Computed values

- Y<sub>3</sub>CuSb<sub>3</sub> (P3m1): DFT-r2SCAN mean atomic volume 26.6 Å³ per atom
- (100)-oriented CsIn<sub>3</sub>Br<sub>6</sub> surface (Pnnm): r2SCAN+rVV10 surface energy γ 0.19 J/m2
- Li<sub>2</sub>V<sub>4</sub>O<sub>11</sub> (C2/m): r2SCAN+U+rVV10 E<sub>f</sub> -2.30 eV atom⁻¹
- Pt<sub>2</sub>Se<sub>3</sub> (R-3m): r2SCAN+rVV10 calculated density 10.29 g/cm³, decomposition energy (negative if stable) 16 meV atom⁻¹, atomization energy per atom 4.47 eV atom⁻¹, density of states at the Fermi level 0.24 per eV per atom
- zinc-blende ZnS (F-43m), neutral Zn vacancy: r2SCAN+rVV10 change in net magnetic moment per vacancy 1.26 μB
- TaMnSb (F-43m): DFT-r2SCAN magnetic moment per atom 0.33 μ_B/atom
- HgMo<sub>2</sub>Te<sub>4</sub> (P-3m1), H interstitial: the study of a defect (r2SCAN+rVV10, against HSE06's band edges) E<sub>f</sub>(defect) at E<sub>F</sub> = (E<sub>V</sub> + E<sub>C</sub>)/2 for the most favorable chemical potentials 1.16 eV
- ScHf<sub>2</sub>IrGeSi (Cmcm): DFT-r2SCAN magnetic moment per atom 0.00 μ_B/atom